OH/NH-terminated β-Si$_3$N$_4$(0001) (6.0 OH/nm², 6.0 NH/nm²), etch step (*N)SiF3 + HF(g) + HF(g) → *NH + HF(g) + SiF4(g) (HF breaking the last Si-N back bond, with a second HF as the proton's relay; once the site has reacted with 2 HF), in-plane cell area of 1.50 nm²
functional: HSE06-D3(BJ)//r2SCAN+rVV10
remark: one edge is a state of the slab's back; the product has a lower form; the surface is metastable, as it has a lower form
computed gap of the thin slab with its surface states (after the step, with any gaseous product gone): 5.00 eV
highest occupied level of the slab (after the step, with any gaseous product gone, relative to vacuum): -6.82 eV
lowest unoccupied level of the slab (after the step, with any gaseous product gone, relative to vacuum): -1.82 eV

the gas-phase dissociation RuH4 → RuH3 + H
functional: PBE0-D3(BJ)//ωB97X-D3(BJ)
remark: not checked against measurements
bond dissociation energy at 0 K: 2.78 eV

zinc blende BN, Si$_{\mathrm{N}}$, defect density 1e20 cm-3, +2 charge state, 3 unpaired spins, 300 K, BTE-RTA, electron-phonon scattering not included
functional: r2SCAN + T-matrix and Boltzmann transport
remark: this method missed its lab check on dopants that give free carriers; the defect's scattering is probably a little low; leaves out scattering by the defect's spin or reorientation
phonon frequency (below which 50% of the heat is carried): 6.4 THz
phonon mean free path (below which 50% of the heat is carried): 410 nm

reaction Ir(Me-amd)(CO)2* → Ir(Me-amd)(CO)* + CO* on Al/Ir-terminated IrAl(110), Me-amd: N,N'-dimethylacetamidinate
functional: harmonic transition-state theory on optB88-vdW//rev-vdW-DF2
remark: the same calculation in rev-vdW-DF2 missed its lab check on barriers
log10 of the forward rate constant in s⁻¹ (200 °C): 9.5
log10 of the forward rate constant in s⁻¹ (300 °C): 10.2
log10 of the forward rate constant in s⁻¹ (400 °C): 10.8
log10 of the backward rate constant in s⁻¹ (300 °C, per site at unit coverages): 3.6
log10 of the reaction probability per collision from the gas (300 °C): 0.0

gaseous TiCl3(OMe), name: trichloro(methoxo)titanium
functional: ωB97M-V without VV10//ωB97X-D3(BJ)
remark: not checked against measurements
mean static electronic polarizability: 14.7 Å³

Hf5NiSb3 (space group P63/mcm), r2SCAN structure
functional: LAK + Boltzmann transport with a constant mean free path
remark: not checked against measurements
transverse orbital magnetoresistance Δρ/ρ (averaged over three axes, with field times mean free path at 100 T nm): 3.9 %
transverse orbital magnetoresistance Δρ/ρ (averaged over three axes, with field times mean free path at 1000 T nm): 100 %
longitudinal orbital magnetoresistance Δρ/ρ (averaged over three axes, with field times mean free path at 100 T nm): 1.7 %
longitudinal orbital magnetoresistance Δρ/ρ (averaged over three axes, with field times mean free path at 1000 T nm): 24 %

antipolar Pbca-ZrO$_2$ with 6.25% of the host cations replaced by aluminum and 1.56% of the oxygen sites left vacant to compensate, on a (001) polar-phase template at +1% epitaxial strain, in its own energetically favored orientation, one Zr$_{30}$Al$_2$O$_{63}$ quasirandom configuration
functional: DFT-LDA
remark: not checked against measurements
shortest edge of the pseudocubic cell: 4.935 Å
middle edge of the pseudocubic cell: 5.050 Å
longest edge of the pseudocubic cell: 5.242 Å

gas-phase DEA reaction SiH(NSi$_2$H$_6$) + e⁻ → Si(NSi$_2$H$_6$) + H⁻
functional: CCSD(T)//ωB97X-D3(BJ)
remark: not checked against measurements
thermochemical threshold energy at 0 K: 2.48 eV

gaseous AlMe2(OH2), name: aquadimethylaluminium
functional: r2SCAN-D4//ωB97X-D3(BJ)
remark: not checked against measurements
vertical ionization energy: 6.16 eV
adiabatic ionization energy: 5.07 eV
vertical electron affinity: 0.18 eV
adiabatic electron affinity (the anion is in loosely held pieces): 0.61 eV
anion vertical detachment energy (the anion is in loosely held pieces): 1.36 eV

wurtzite AlN with Ca on 25% of the cation sites and Ti on 25% of the cation sites, stress-free, one quasi-random Al24Ca12Ti12N48 cell
functional: DFT (PBEsol)
remark: the same calculation in r2SCAN+rVV10 missed its lab check
optical permittivity perpendicular to c: 6.01
optical permittivity along c: 6.18

step MoO$_2$Cl$_2$* + Si* → MoO$_2$Cl* + SiCl* on the Si-terminated (112) facet of the tetragonal phase of MoSi$_2$
functional: RPBE//rev-vdW-DF2
remark: the surface itself rearranges
activation barrier from the separately adsorbed reactants: 0.55 eV

melt-quenched amorphous InGaZnO$_4$ (quench rate 270 K/ps), In atom (with a share of the trapped electrons; neighbours O at 2.10, 2.11, 2.17 and 2.18 Å; nearest metal In at 2.86 Å; 2.38 Å from the defect) at an O vacancy holding one H (charge -1; as H on metal; the missing O was bonded to 2 In and 1 Ga; nearest metals In at 1.8 Å, Ga at 2.1 Å, In at 2.4 Å, In at 3.5 Å and Ga at 3.5 Å)
functional: LAK on r2SCAN geometries
remark: such values missed their lab check, which had only other elements; a learned potential made the glass; it may ionize in a larger cell; metals trap two of the electrons, and in HSE06 such forms are almost never as stable as charge +1
quadrupole coupling C_Q of ¹¹⁵In: 180 MHz
field-gradient asymmetry η: 0.39